With rSCAN, we obtain for an O-for-N substitution in LiCNS (P6_3mc) (25% O-doped) a total spin magnetic moment of the cell of 1 μ_B and a maximum site-projected spin moment of 0.217 μ_B.

With DFT (PBE), we obtain for InGaAlN3 (Cm) (under +1.5% of biaxial strain in the (11-20) plane) an a of 5.408 Å, a cell length b of 3.053 Å and a lattice parameter c of 7.723 Å.